Within DFT-r2SCAN, TaV5Rh2 (No. 115) (+1% biaxial strain in the (001) plane) is found to have a cell parameter a of 4.855 Å, a cell length c of 4.844 Å, a ρ_calc of 9.328 g/cm³, an avg. NN distance r_NN of 2.480 Å, a shortest bond length from Rh to its first coordination sphere of 2.681 Å and a longest Rh bond length in the first coordination shell of 2.745 Å.

Within SevenNet-l3i5 (machine-learned potential), Na3NpO4 (No. 69) is found to have a formation enthalpy of -2.28 eV per atom.

Within DFT-HSE06, CaPb2S3 (P-3m1) is found to have a calculated direct gap E_g,dir of 1.685 eV, a VRH shear modulus G of 34.10 GPa, a modulus of elasticity (Hill average) of 85.59 GPa, an elastic stiffness constant C11 of 99.11 GPa, an elastic stiffness constant C12 of 31.43 GPa and an elastic stiffness constant C13 of 42.31 GPa.

LaH2Br (No. 166) was studied in PET-OMAD-S+D3(BJ) (machine-learned potential), where its minimum optical phonon frequency ω_min at the Γ point (imaginary modes negative) equals 55.67 cm^-1.

Within PBEsol+SOC, TaRuCu3Pt (No. 8) (Cm order with 42% unlike pairs) is found to have a N(E) within ~0.4 eV of E_F of 0.714 states/eV per atom.

Within r²SCAN+D3(BJ), C7H4F2Se (No. 11) (remark: doubtful) is found to have an orientationally averaged effective hole mass (harmonic average) of 7.008 m_e.

Zr4Ti4Ag3Au (No. 107) was studied in DFT-r2SCAN, where its cell volume per atom equals 19.1 Å^3/atom.

Within HLE17, CaTiBr6 (No. 148) is found to have a threshold energy for strong absorption (10 per micrometer) of 1.625 eV, a spectral reflectance at 589 nm of 24.12 %, a real refractive index (589 nm) of 2.039, a k (589 nm) of 1.230, a real refractive index (193 nm) of 1.671 and a k (193 nm) of 0.571.

Within PET-OMat-S (machine-learned potential), Ca2Pt6Si (No. 12) (remark: without LO-TO splitting) is found to have a highest-frequency Γ mode without LO–TO splitting of 402 cm^-1.

Al2GeS (No. 122) (at 2 GPa) was studied in TASK, where its orientationally averaged effective hole mass (harmonic average) equals 0.558 m_e and its median energy of optical excitations equals 5.281 eV.

Within DFT (LDA), PdNiSi2 (No. 99) is found to have a N(E) within ~0.2 eV of E_F of 0.287 states/eV per atom and a mean magnitude of the group velocity on the Fermi surface of 6.196 10⁵ m/s.

Within rev-vdW-DF2, W2Se3Te (No. 156) is found to have an electron effective mass of 0.48 m_e.